Simulation summary

clean C54 TiSi<sub>2</sub>(001) surface, Si atom (bonded to 2 H and 2 N, and to Si and 2 Ti of the surface) of intact adsorbed SiH2(NHtBu)2, coverage 0.64 per nm² | r2SCAN+rVV10 (remark: the thin slab distorts; the surface is metastable, as it has a lower form; at best metastable, as a reacted form is lower) | longest Si–Ti(surf) bond length 3.06 Å | vertical offset Δz from the highest non-H atom of the pre-adsorption surface 1.8 Å